Simulation summary

Task: estimate the r²SCAN result for Na4Ta3NbO12 (space group Im-3m, #229).
Answer: calculated minimum vertical band gap 2.571 eV

Q: What does r2SCAN0 give for LiCN (space group Pnma) (+3.6% shear strain between [001] and [010])?
A: The calculated minimum vertical band gap is 8.444 eV.

Task: estimate the N12-SX result for Ca4ZnO5 (space group I4).
Answer: calculated minimum vertical band gap 5.032 eV

Task: estimate the rVV10 result for dibromogermane (GeH2Br2) (space group C2/c, #15).
Answer: calculated minimum vertical band gap 3.643 eV